Simulation summary

compound, system, functional, "min. Ni-W interatomic distance, d_min [Å]", Bader-analysis charge state of the nickel solute (negative = electrons gained) [e], additional expansion perpendicular to the boundary plane vs. the clean boundary [Å]
Ni impurity at the bcc W Σ9 (114)[1-10] symmetric tilt GB, "solute in place of W, solute density per area 2.35 nm⁻²", r2SCAN meta-GGA, 2.47, -0.70, -0.20